With r²SCAN, we obtain for Cd₂Al₄S₇O (No. 160) an enthalpy of formation of -1.25 eV per atom.

Calculations on Al₃In₂P₃Sb₂ (No. 8) with PBE+D3 (remark: doubtful: it includes the strain energy of another functional's geometry) yield an enthalpy of formation of -0.29 eV per atom.